[optB88-vdW//rev-vdW-DF2] reaction Ti(CH3)2Cp2* → Ti(CH3)Cp2* + CH3* on Si-terminated C54-TiSi2(111) precovered with 8.8 Cl per nm², surface cell area 1.82 nm² (remark: the same calculation in rev-vdW-DF2 missed its lab check on clean surfaces' barriers; the barrier may be far too high, as the path may not begin at the reactant's lowest pose; the surface itself rearranges; counts from the reactant's rearranged layer; the top may be too high, as its layer is in a higher form than the reactant's; may include a further rebuilding of the surface; any barrier to entering the layer is left out; no saddle, and the path may rise further): highest energy on the proposed pathway, relative to the vapor-phase reactant = -0.15 eV
[hybrid DFT (HSE06)] diamond cubic Si, substitutional platinum atom next to a substitutional sulfur atom, charge +1, spin 1/2, about C1 symmetry, nucleus: Si with 1 Pt at 2.33 Å and 3 Si at 2.34 to 2.41 Å, 2.33 Å from the atom with the most spin (remark: the isotropic part lacks core polarization): ²⁹Si Fermi contact term = -36.7 MHz, A_dip(²⁹Si) (A∥ = A_iso + 2A_dip) = -7.44 MHz